r2SCAN+rVV10 gives monoclinic PRhSr [No. 14] a bulk modulus of 71 GPa.
r2SCAN+rVV10 predicts that cubic Ho6Se8Y [No. 225] has a density of 7.78 g/cm³, an energy above competing phases of 2 meV/atom and a states at Fermi level of 0.32 per eV per atom.
DFT-r2SCAN gives orthorhombic Al3NiY [No. 62] a net moment of 0.0 μB/atom.
DFT-r2SCAN gives a (120)-oriented surface of orthorhombic Hf5In4Rh2 [No. 55] a work function of 4.1 eV.
r2SCAN+D4 gives alpha-germanium selenide [No. 62] (gap: HSE06, wavelength: 589, thickness: 500) a calculated Kane energy of the transition across the least direct gap of 0.11 eV.
DFT-r2SCAN gives rhombohedral AlAuO4Si [No. 161] a shear modulus of 25 GPa and a Young's modulus of 67 GPa.
DFT-r2SCAN predicts that MgHg2Se3 [Imm2] has a net moment of 0.0 μB/atom.
r2SCANh gives orthorhombic Cu2S4SnTl2 [No. 72] an energy of formation of -0.4 eV/atom.